- SrSnO3 [P4/mbm]: r²SCAN mean Bader effective charge QB of Sr 1.64 e, mean Bader effective charge QB of Sn 2.60 e, mean Bader effective charge QB of O -1.41 e
- C6H10Cl2N2 [P-1]: r2SCAN+rVV10 mean Bader effective charge QB of C 0.21 e, mean Bader effective charge QB of H 0.28 e, mean Bader effective charge QB of N -1.27 e, mean Bader effective charge QB of Cl -0.77 e
- PtBaAs2 [#63]: r²SCAN mean Bader effective charge QB of Ba 1.32 e, mean Bader effective charge QB of Pt -0.65 e, mean Bader effective charge QB of As -0.34 e
- Al2ZnPt2RhZr3 [#38]: r²SCAN mean Bader effective charge QB of Zr 1.72 e, mean Bader effective charge QB of Rh -2.76 e, mean Bader effective charge QB of Pt -2.65 e, mean Bader effective charge QB of Zn -0.12 e, mean Bader effective charge QB of Al 1.52 e
- RuYSi3 [#107]: r²SCAN mean Bader effective charge QB of Y 1.74 e, mean Bader effective charge QB of Ru -1.77 e, mean Bader effective charge QB of Si 0.01 e
- TiBaF5 [#15]: r2SCAN+U mean Bader effective charge QB of Ba 1.76 e, mean Bader effective charge QB of Ti 2.21 e, mean Bader effective charge QB of F -0.79 e
- SnPt5Si [#123]: r²SCAN mean Bader effective charge QB of Pt -0.57 e, mean Bader effective charge QB of Sn 1.23 e, mean Bader effective charge QB of Si 1.63 e
- Fe2InSnO6 [P1]: r2SCAN+U mean Bader effective charge QB of Fe 1.69 e, mean Bader effective charge QB of In 1.98 e, mean Bader effective charge QB of Sn 2.54 e, mean Bader effective charge QB of O -1.31 e
- GaInV4N2 [#187]: r²SCAN mean Bader effective charge QB of V 1.21 e, mean Bader effective charge QB of In -0.56 e, mean Bader effective charge QB of Ga -0.72 e, mean Bader effective charge QB of N -1.77 e
- VWRu2 [P4/mmm]: r²SCAN mean Bader effective charge QB of V 1.15 e, mean Bader effective charge QB of W 0.59 e, mean Bader effective charge QB of Ru -0.87 e
- Al7Ru5Zr6 [#193]: r²SCAN mean Bader effective charge QB of Zr 1.38 e, mean Bader effective charge QB of Ru -3.34 e, mean Bader effective charge QB of Al 1.20 e
- Ca3Ni7In2 [R-3m]: r²SCAN mean Bader effective charge QB of Ca 1.30 e, mean Bader effective charge QB of Ni -0.56 e, mean Bader effective charge QB of In 0.02 e